According to DD-PBE0 on HSE06 geometries, Se on O's site in monoclinic HfO2 in P21/c (charge +1, spin 1/2, on the O site with 3 Hf at a mean 2.08 Å, about C1 symmetry) (remark: this charge is never the stable one) has a sum of Hf atomic spin populations of 0.04 electrons, a sum of O atomic spin populations of 0.42 electrons and a sum of Se atomic spin populations of 0.54 electrons.